First-principles data

With HSE03, we obtain for the (11$\bar{2}$0) surface of trigonal In$_2$NP (space group P3m1, no. 156) (film thickness 7.8 Å) a computed E$_{gap}$ of 1.0 eV.
Calculations on the (11$\bar{2}$0) surface of trigonal InGaAs$_2$ (space group P3m1, no. 156) (film thickness 8.4 Å) with HSE03 yield a computed E$_{gap}$ of 1.6 eV. When Ga0.5In0.5As (alloy) is measured, the band gap is 0.8 eV (polycrystal, 100 K, direct, n = 5e16 to 2.5e18 cm-3, photoconductivity).